* gamma-silicon nitride (space group Fd-3m, #227): GGA-PBEsol ΔE relative to I-43d -7.28 meV per atom
* β-germanium nitride (space group P63/m, #176), starting from the P63 structure: PBE+D3(BJ) ΔE relative to I-43d -39.40 meV per atom